Within GGA-PBEsol, Au3 Cu1 In1(001) surface [Pmmn, #59] (15.6 Å thick layer) is found to have a work function Φ of 4.2 eV. The (100) surface of La3Cu [Pnma] (3.5 Å film) was studied in HISS, where its work function Φ equals 2.7 eV. In1 La2 Rh2(100) surface [P4/mbm, #127] (11.4 Å thick layer) was studied in optB88-vdW, where its work function Φ equals 2.8 eV. A sheet of TaW4S8Se2 [Cm] (1 layer) was studied in HSE06+D3(BJ), where its work function Φ equals 5.8 eV. Nb1 Ti2(001) surface [I4/mmm, #139] (13.1 Å thick layer) was studied in mTASK, where its work function Φ equals 2.5 eV. Within r2SCAN meta-GGA, the (010) surface of Au6Ag5Sn [C2/m] (4.4 Å film) is found to have a work function Φ of 4.5 eV. Within vdW-DF3-opt2, Cu2 Ge1 Pd6(10-10) surface [P-62m, #189] (18.8 Å thick layer) is found to have a work function Φ of 5.1 eV. Mo1 Ru1(100) surface [C2, #5] (14.0 Å thick layer) was studied in GGA-PBEsol, where its work function Φ equals 4.4 eV. C3 Nb2 Zr2(11-20) surface [R-3m, #166] (4.8 Å thick layer) was studied in r2SCAN meta-GGA, where its work function Φ equals 3.4 eV. Within vdW-DF-cx, Co2 Ni1 W1(100) surface [I-4m2, #119] (7.1 Å thick layer) is found to have a work function Φ of 4.5 eV. Within HSE03, Ag8 Cu1(0001) surface [P-31m, #162] (20.8 Å thick layer) is found to have a work function Φ of 4.3 eV. The (110) surface of HfMoSi4 [P4/mmm] (9.1 Å film) was studied in DFT-LDA, where its work function Φ equals 4.4 eV.